Simulation summary

ordered Mg0.25Zn0.75Se (space group No. 215), Si on the Mg site, an ordered alloy by HSE06 (remark: the host's gap may be too narrow) -> (+2/0) thermodynamic transition level above the valence band edge 1.98 eV, (+2/0) thermodynamic transition level below the conduction band edge 0.66 eV
splitting of chemisorbed CH3F into adsorbed CH3 and a fluorine adatom on Si-terminated Mo5Si3(110) by r2SCAN+rVV10//rev-vdW-DF2 (remark: not checked against measurements) -> surface reaction energy ΔE, each adsorbate in its own cell -2.10 eV